DFT results

Calculations on Co<sub>2</sub>V (C2/m) with PBEsol yield a density of states within about 0.4 eV of the Fermi energy of 1.388 states/eV per atom, a spin polarization near the Fermi level of -28.61 % and a maximum local spin moment of 0.759 μB.

Calculations on a W substitutional on Si (site 4 of 8) in 24R-silicon carbide (x_W = 12.5%) with vdW-DF2 yield a maximum local spin moment of 0.000 μB.

Calculations on a Ge substitutional on P (site 1 of 3) in Al<sub>6</sub>Ga<sub>2</sub>N<sub>5</sub>P<sub>3</sub> (Cm) (site fraction 1/9) with r2SCAN yield a density of states within about 0.4 eV of the Fermi energy of 0.086 states/eV per atom.

Calculations on the Al<sub>3</sub>Ag<sub>4</sub> (100) surface (C2/m) (t<sub>film</sub> = 11.0 Å) with HSE12s (remark: doubtful: it includes the strain energy of another functional's geometry) yield a γ<sub>surf</sub> of 1.0 J/m2.

With LDA, we obtain for CaNi4Sb2 (I4/mcm) (remark: doubtful: it includes the strain energy of another functional's geometry) a formation energy per atom of -0.4 eV per atom.

Calculations on RuZr<sub>6</sub>Te<sub>2</sub> (P-62m) with HSE12s yield a theoretical bandgap of 0.0 eV.

With r2SCAN, we obtain for Au5Zn4Al (P4/mmm) a length of lattice vector a of 3.175 angstrom, a cell parameter along the c axis of 15.57 angstrom, a crystallographic density D<sub>x</sub> of 13.48 g cm⁻³, a mean nearest-neighbour distance of 2.720 angstrom and a minimum interatomic distance of 2.718 angstrom.

Calculations on ordered ScZr<sub>0.5</sub>Ti<sub>1.5</sub>NbC<sub>4</sub> (C2/m) with HSE06 yield a density of states within about 0.4 eV of the Fermi energy of 0.122 states/eV per atom and an excess enthalpy over a mechanical mixture of Imma ScZr<sub>2</sub>NbC<sub>4</sub> and Imma ScTi<sub>2</sub>NbC<sub>4</sub> of 28.70 meV atom⁻¹.